DFT results

Formula & Symmetry & Method & Cohesive energy with spin-orbit coupling [eV/atom] & measured \\
\hline
TaKSiO5 & C2/c & r2SCAN & 6.33 & - \\
IrLaCa2O6 & P2_1/c & r2SCAN & 5.67 & - \\
tungsten(VI) oxide & Pm & r2SCAN & 6.27 & WO3 (P21/c): cohesive energy 2439.8 kJ/mol (standard enthalpy of atomisation at 298 K) \\
LaTaON2 & P21/c & r2SCAN & 7.00 & - \\